DFT results

We ran HSE06 on the point defect Rh_Zr in monoclinic zirconia in #14 (charge 0, spin 1/2, about C1 symmetry, nucleus: Rh with 6 O at 1.90 to 2.21 Å, part of the defect and with the most spin) (remark: transition-metal guests' couplings missed their lab check; the orbital term is left out, and may be large) and found that its ¹⁰³Rh principal hyperfine coupling of smallest magnitude is 17.2 MHz, its ¹⁰³Rh principal hyperfine coupling of intermediate magnitude is 20.4 MHz, its ¹⁰³Rh principal hyperfine coupling of largest magnitude is 90.4 MHz and its A_iso core-polarization term for ¹⁰³Rh is 14.5 MHz.